{"compound": "α-Al2O3", "system": "Si–La complex (Si_Al–La_Al), charge 0, spin 1/2, about C1 symmetry, nucleus: O with 2 Al at 1.71 to 1.80 Å and 1 La at 2.09 Å, 2.35 Å from the atom with the most spin", "method": "r2SCAN on HSE06 geometries", "remark": "this charge is never the stable one", "¹⁷O quadrupolar coupling constant C_Q [MHz]": 2.95, "spin-up minus spin-down electron count in the atom's Voronoi cell [electrons]": 0.106}
{"compound": "cubic O3Y2", "space_group": "Ia-3", "system": "N–N complex (N_O–N_O), charge +1, spin 1/2, about C2 symmetry, nucleus: O with 4 Y at 2.21 to 2.34 Å, 3.07 Å from the atom with the most spin, mean of 2 alike", "method": "r2SCAN on HSE06 geometries", "¹⁷O quadrupolar coupling constant C_Q [MHz]": 0.65, "spin-up minus spin-down electron count in the atom's Voronoi cell [electrons]": -0.001}
{"compound": "rock-salt MgO", "system": "vacancy–Ti complex (V_Mg–Ti_Mg), charge -2, spin 1, about C2v symmetry, nucleus: O with 4 Mg at 1.98 to 2.06 Å and 1 Ti at 2.09 Å, 2.09 Å from the atom with the most spin, mean of 2 alike", "method": "r2SCAN on HSE06 geometries", "¹⁷O quadrupolar coupling constant C_Q [MHz]": 0.85, "spin-up minus spin-down electron count in the atom's Voronoi cell [electrons]": 0.034}
{"compound": "m-HfO2", "system": "Tc atom occupying a Hf lattice site, charge +2, spin 1/2, about C1 symmetry, nucleus: O with 1 Tc at 2.00 Å and 3 Hf at 2.22 to 2.38 Å, 2.0 Å from the atom with the most spin", "method": "r2SCAN on HSE06 geometries", "¹⁷O quadrupolar coupling constant C_Q [MHz]": -5.09, "spin-up minus spin-down electron count in the atom's Voronoi cell [electrons]": 0.043}
{"compound": "rutile O2Ti", "space_group": "P4_2/mnm", "system": "Pt atom occupying a Ti lattice site, charge +1, spin 1/2, about C1 symmetry, nucleus: O with 3 Ti at 1.92 to 2.05 Å, 2.77 Å from the atom with the most spin", "method": "PBEsol on HSE06 geometries", "remark": "the sign means little, as η is near 1", "¹⁷O quadrupolar coupling constant C_Q [MHz]": 0.98}
{"compound": "monoclinic O2Zr", "system": "N–Ga complex (N_O–Ga_Zr), charge -1, spin 1/2, on the O site with 3 Zr at a mean 2.09 Å, about C1 symmetry, nucleus: O with 4 Zr at 2.13 to 2.30 Å, 3.06 Å from the atom with the most spin", "method": "r2SCAN on HSE06 geometries", "remark": "this charge is never the stable one", "¹⁷O quadrupolar coupling constant C_Q [MHz]": -0.74, "spin-up minus spin-down electron count in the atom's Voronoi cell [electrons]": 0.013}
{"compound": "HfO4Zr", "space_group": "Pc", "system": "Ti–La complex (Ti_Hf–La_Zr), polar orthorhombic phase, Hf and Zr in alternate (001) planes, charge -2, spin 1/2, about C1 symmetry, nucleus: O with 1 Ti at 1.92 Å, 1 Hf at 2.03 Å and 1 La at 2.40 Å, 1.92 Å from the atom with the most spin", "method": "r2SCAN on HSE06 geometries", "¹⁷O quadrupolar coupling constant C_Q [MHz]": 1.13, "spin-up minus spin-down electron count in the atom's Voronoi cell [electrons]": -0.003}
{"compound": "zircon-type HfO4Si", "system": "Y–F complex (Y_Hf–F_O), charge +1, spin 1/2, about Cs symmetry, nucleus: O with 1 Si at 1.63 Å and 2 Hf at 2.13 to 2.25 Å, 2.72 Å from the atom with the most spin, mean of 2 alike", "method": "r2SCAN on HSE06 geometries", "¹⁷O quadrupolar coupling constant C_Q [MHz]": -2.33, "spin-up minus spin-down electron count in the atom's Voronoi cell [electrons]": 0.048}